Within PBE, ordered In₀.₅Ga₀.₃₇₅Al₀.₁₂₅N [Pm] is found to have a volume of 13.7 Å³/atom.
Within PBEsol, corundum-type gallium(III) oxide (uniaxially strained by +1.2% along [112̄0]) (remark: doubtful) is found to have a hole mass (harmonic mean over directions) of 1.365 m_e.
Within LDA, a two-dimensional (2D) nanosheet of germanium monoselenide (isotropic in-plane strain of +1.6%) is found to have an electron affinity of 3.70 eV.
Within PBE, CuAlSSe [R3m] ((112̄0)-plane biaxial strain: -0.75%) is found to have a lattice constant a of 3.865 Å, a lattice constant c of 19.12 Å, a density of 4.036 g/cm³, a mean distance to the nearest neighbour of 2.281 Å, a shortest distance from Se to its first shell of neighbours of 2.486 Å and a longest distance from Se to its first shell of neighbours of 2.494 Å.
In3Ga2AlN6 [P3m1] was studied in GFN1-xTB (tight binding) (remark: without LO-TO splitting), where its highest zone-center phonon frequency equals 532 cm-1.
Pb2TiSnO6 [P4mm] (+2% uniaxial strain along [110], other dimensions held) was studied in PBEsol0, where its calculated band gap equals 2.81 eV.
ordered W₀.₂₅Mo₀.₇₅S₁.₅Se₀.₅ [Cm] (6 GPa) was studied in TASK, where its hole mass (harmonic mean over directions) equals 0.544 m_e.
Within PBEsol, Al3PAs2 [Imm2] (+2% uniaxial strain along [010]) is found to have a longest distance from Al to its first shell of neighbours of 2.472 Å and a mean transverse strain of -0.530 %.
Within PBEsol, 1T'-TaTe2 [C2/m] (+2.4% biaxial strain in the (001) plane) is found to have a density of states within about 0.2 eV of the Fermi level of 0.408 states/eV per atom.
Within HSEsol, Y₃ScO₆ [P3m1] is found to have a calculated smallest direct gap of 5.879 eV.
Within r²SCAN, BaHfSi₃O₉ [P6̄c2] ((0001)-plane biaxial strain: +0.8%) is found to have a mean electron effective mass of 0.63 m_e.
Zr₂Cr₂WRe [C2/m] was studied in SevenNet-l3i5 (machine-learned potential), where its shear modulus (Hill average) equals 35.26 GPa and its Young's modulus (Hill average) equals 99.72 GPa.
Within PBEsol, Sr2MgWO6 [Fm-3m] (+3.6% biaxial strain in the (001) plane) is found to have an energy relative to the unstrained cell of 24.56 meV/atom and a mean in-plane stress, positive in tension of 8.619 GPa.
Within PBEsol, a two-dimensional (2D) nanosheet of ordered Mo₀.₂₅W₀.₇₅S₀.₅Se₁.₅ (isotropic in-plane strain of +1%) is found to have a mean electron effective mass of 0.39 m_e.
Within GLLB-SC, ordered GeS₀.₂₅Se₀.₅Te₀.₂₅ [Pm] is found to have a mean electron effective mass of 0.27 m_e.
ordered Ti₀.₇₅Zr₀.₂₅O₂ [P4̄m2] (with the lattice vectors of Hf₃ZrO₈) was studied in PBE0, where its calculated band gap equals 4.12 eV.
Within r²SCAN, NaMnF₄ [P2₁/c] (magnetic ordering: ferromagnetic) is found to have a largest spin moment on one atom of 3.761 μB. As measured, NaMnF4 (P21/c) has an ordered moment of 3.52 μB (for Mn, neutron diffraction).
NbTi3O8 [C2/m] (+2.4% biaxial strain in the (001) plane) was studied in PBEsol, where its lattice constant a equals 9.537 Å, its lattice constant b equals 6.067 Å, its lattice constant c equals 4.514 Å, its density equals 4.635 g/cm³, its mean distance to the nearest neighbour equals 1.985 Å and its shortest distance from Nb to its first shell of neighbours equals 2.000 Å.
Within LDA, CoAl₅ [R3̄c] is found to have a lowest optical phonon at the zone centre (negative if imaginary) of -94.69 cm⁻¹.
Within PBE, Ti2PdZn [P4/mmm] (+2% biaxial strain in the (001) plane) is found to have a density of states within about 0.2 eV of the Fermi level of 1.138 states/eV per atom, a mean Fermi velocity of 2.665 10⁵ m/s and a mean in-plane stress, positive in tension of 1.557 GPa.
Within PBE, CdAlGaS₄ [I4̄] ((110)-plane biaxial strain: -2%) is found to have a calculated band gap of 2.42 eV.
GaAl₂As₂Bi [P3m1] (with the lattice vectors of GaAl₂As₂Sb) was studied in LDA, where its calculated band gap equals 0.00 eV.
ordered InTe₀.₅Se₀.₅ [P6₃mc] was studied in GW (G₀W₀@PBE), where its calculated smallest direct gap equals 0.626 eV.
Within SCAN, LaNi₂P₂ [I4/mmm] (uniaxially strained by -1% along [110]) (remark: doubtful: it relaxed to a cell whose proportions differ from the given one's by over 8%) is found to have a density of states within about 0.2 eV of the Fermi level of 0.597 states/eV per atom, an energy relative to the unstrained cell of 0.511 meV/atom and a uniaxial stress, positive in tension of -1.243 GPa.